r²SCAN+rVV10 run on β-Si3N4(0001) with 6.0 NH2 and 6.0 NH per nm², gain peak (mostly the scissor of NH2 bonded to Hf and Si) in the infrared difference spectrum (after less before, reacting groups only, field normal to the surface, 20 cm-1 line width) of the step N-HfCl3* + N2H4 → N-HfCl2(NHNH2)* + HCl (earlier: HfCl4 binds at N-H and loses Cl as HCl), 1.5 nm² cell (remark: not checked against measurements; the product may have lower forms) finished: IR intensity gained per cell (single-line equivalent at equal height) = 22 km/mol
r²SCAN+rVV10 run on α-cristobalite SiO2(101) with 4.9 single silanols per nm², gain peak (mostly the O-H stretch of hydrogen-bonded OH bonded to Mo) in the infrared difference spectrum (after less before, reacting groups only, field normal to the surface, 20 cm-1 line width) of the step O-MoOCl3* + H2O → O-MoOCl2(OH)* + HCl (earlier: MoOCl4 binds at O-H and loses Cl as HCl), 1.6 nm² cell (remark: not checked against measurements; the product may have lower forms) finished: IR intensity gained per cell (single-line equivalent at equal height) = 230 km/mol